First-principles data

According to DFT-LDA, SrBe2P2 in I4/mmm (remark: doubtful: it includes the strain energy of another functional's geometry) has a formation energy from the elements of -0.76 eV/atom.